Within RPBE on rescaled r2SCAN geometries, (001) cleavage through a layer of substitutional B on Si sites in MoSi2 (#139) (C11b structure, 2.44 B per nm² or 1 per 4 primitive cells of the plane, neutral cell, cut between atomic planes 1.33 Å apart, with Si outermost on both sides) (remark: not checked against measurements; may be of another magnetic state) is found to have a change in work of separation per B solute atom vs. the undoped crystal, without surface relaxation of 0.08 eV, a rigid-block cohesive strength estimated at the separation of maximum traction in r2SCAN of 32.5 GPa and an estimated change in peak cohesive stress (σ_max − σ_max,pure)/σ_max,pure at the r2SCAN peak-traction opening of 0.9 %.